- Ti5Ge3 in Fmmm, neutral Ge-on-Ti antisite (14-fold site), 32-atom cell: r2SCAN+D3(BJ)-ATM density of states within about 0.4 eV of the Fermi level 0.844 states/eV per atom
- Mg2Cd2Se3Te in C2, no. 5, Cd-site Cu (CuCd), 12.5% Cu: r2SCAN+rVV10 theoretical widest gap near the Fermi level 1.497 eV, theoretical gap between filled and empty levels 0.118 eV
- AgIn2Te3I(010) in Cm, no. 8, 6.7 Å film: HSE06 hybrid DFT theoretical smallest direct gap 1.243 eV
- YbAl2Ge2 in P-3m1, (0001) surface, 6.7 Å film: r2SCAN+SOC density of states within about 0.2 eV of the Fermi level 3.404 states/eV per atom
- HfNbCN(11-20) in P3m1, no. 156, 6.2 Å film: r2SCAN meta-GGA surface energy 3.0 J/m²
- ZnSi34C35 in R3, no. 146: HISS theoretical widest gap near the Fermi level 2.056 eV, theoretical gap between filled and empty levels 0.764 eV, largest spin moment on one atom 0.333 μB
- LaV6Sn6 in P6/mmm: DFT (PBEsol) lattice constant a 5.490 Å, lattice constant c 9.189 Å, density 8.008 g/cm³, mean distance to the nearest neighbour 2.803 Å, shortest distance between two atoms 2.745 Å
- CaLaZn(100) in I4mm, no. 107, 3.6 Å film: WC (remark: doubtful) density of states within about 0.2 eV of the Fermi level 1.381 states/eV per atom
- Ti2Co3Al3 in P4mm, no. 99, Al-site Zn (ZnAl) (12-fold site), 1 in 12: DFT-LDA (remark: doubtful: it includes the strain energy of another functional's geometry) substitution energy 0.4 eV
- PdNiSn in P-62m, no. 189: r2SCAN meta-GGA formation energy -0.3 eV per atom
- YbMgGe(100) in Pnma, no. 62, 3.6 Å film: DFT (PBEsol) ionization potential 2.6 eV
- Hf3TiCr2Ir2 in I4mm, no. 107: r2SCAN meta-GGA (remark: doubtful) volume 16 Å³ per atom